Computed values

r2SCAN+D3(BJ) run on monoclinic KOsOCl4 (space group C2/m), [010] axis strained uniaxially by +0.8% finished: first-shell O bond distance (max.) = 1.868 Å, avg. transverse strain εT = -0.261 %
r2SCAN+rVV10 run on monoclinic Pb2ZnO2Cl2 (space group C2/m), (001) biaxial strain, ε∥ = +3%, ε⊥ = 0 finished: mean nearest-neighbor separation = 2.267 Å, shortest Cl–neighbor distance in the first coordination shell = 2.697 Å, first-shell Cl bond distance (max.) = 2.697 Å
PBEsol run on tetragonal Nb7Sn (space group I4/mmm) finished: C33 = 228.3 GPa, C44 = 35.86 GPa, polycrystalline Poisson's ratio ν (Hill average) = 0.384, polycrystalline P-wave velocity = 5.114 km/s, vt (polycrystal) = 2.219 km/s, θD from the mean sound velocity = 284.8 K
PBEsol run on tetragonal La2MnAlO6 (space group P4/mmm) finished: magnetic moment = 0.28 μB/atom
HSE06 run on tetragonal BaNiPb3 (space group I4mm), keeping the BaPdPb3 lattice finished: bulk modulus B0 = 36 GPa
CHGNet 0.3.0 (machine-learned potential) run on rhombohedral SbFeO3 (space group R3c) (remark: not the ground state) finished: G_VRH = 23.21 GPa, Young's modulus (Voigt–Reuss–Hill average) = 62.44 GPa, C11 = 122.8 GPa, C12 = 78.68 GPa, C13 = 35.49 GPa, C33 = 87.31 GPa
HSE06 run on X2-Sc2SiO5, +0.75% biaxial strain parallel to (001) finished: calculated energy gap = 6.32 eV
r2SCAN run on hexagonal La3CoInS7 (space group P6_3), ferromagnetic (0001) planes stacked antiferromagnetically finished: calculated energy gap = 0.49 eV
PBEsol run on orthorhombic La2Co2PbGe3Si2 (space group Iba2) finished: N(E) within ~0.4 eV of EF = 0.383 states/eV per atom, energy relative to the ordered C2 structure = -2.418 meV atom⁻¹
HSE06 run on monoclinic Mg6Zn3HgS2Te8 (space group Cm), +2% biaxial strain parallel to (100) finished: cell parameter a = 35.84 Å, unit-cell edge length b = 4.491 Å, cell length c = 7.779 Å, calculated density = 4.332 g/cm^3, mean nearest-neighbor separation = 2.650 Å, shortest Mg–neighbor distance in the first coordination shell = 2.397 Å
PBEsol run on hexagonal CaCo5 (space group P6/mmm) finished: C13 = 118.5 GPa, C33 = 279.3 GPa, C44 = 59.46 GPa, largest atomic spin magnetic moment = 1.642 μB, polycrystalline Poisson's ratio ν (Hill average) = 0.331, polycrystalline P-wave velocity = 5.616 km/s
PBE run on tetragonal Fe2NiP (space group I-4) finished: largest atomic spin magnetic moment = 2.270 μB
rVV10 run on rhombohedral CsOsF6 (space group R-3m), [1-100] axis strained uniaxially by +1% finished: largest atomic spin magnetic moment = 2.191 μB
rev-vdW-DF2 run on rhombohedral LaFI2 (space group R3m) finished: average volume per atom = 31.0 Å^3/atom
DD-r2SCANH run on trigonal PbB2F8 (space group P-3m1) finished: calculated energy gap = 10.01 eV
GW (G₀W₀@r2SCAN) run on monoclinic ZrTeSe4 (space group C2/m), -1.5% biaxial strain parallel to (100) finished: calculated minimum direct band gap = 1.037 eV
WC run on CrIr3 (space group Pm-3m), +0.75% uniaxial strain along [111] finished: N(E) within ~0.2 eV of EF = 0.733 states/eV per atom, ⟨vF⟩ = 5.649 10⁵ m/s, spin polarization near EF = 40.30 %, largest atomic spin magnetic moment = 1.652 μB
PBEsol run on La2Li3AlGa4 (space group P-4m2) finished: N(E) within ~0.2 eV of EF = 0.615 states/eV per atom
PBEsol run on TaNb2Co8Al (space group R3m), +0.5% uniaxial strain along [0001] finished: cell parameter a = 4.659 Å, cell length c = 22.98 Å, calculated density = 9.978 g/cm^3, mean nearest-neighbor separation = 2.445 Å, shortest Al–neighbor distance in the first coordination shell = 2.713 Å, first-shell Al bond distance (max.) = 2.847 Å
PBEsol run on TiVNi2Si4 (space group P4/mmm), P4/mmm order with 33% unlike pairs finished: magnetic moment = 0.09 μB/atom
HSE06 run on tetragonal Li2MgSiS4 (space group I-4) finished: calculated density = 1.998 g/cm^3, mean nearest-neighbor separation = 2.249 Å, cell parameter a = 5.585 Å, cell length c = 10.37 Å, average Si-site bond length (4 nearest neighbors) = 2.128 Å
MVS run on monoclinic C14H24Si2 (space group C2/m) (remark: doubtful) finished: electron effective mass m* = 2.93 m_0
PET-OMAD-S (machine-learned potential) run on orthorhombic Pb3S2Te (space group Immm) finished: average volume per atom = 28.4 Å^3/atom
PBEsol run on monoclinic FeCo3Pt (space group P2_1/m), at a pressure of 8 GPa finished: N(E) within ~0.2 eV of EF = 0.967 states/eV per atom, spin polarization near EF = -49.23 %, largest atomic spin magnetic moment = 2.574 μB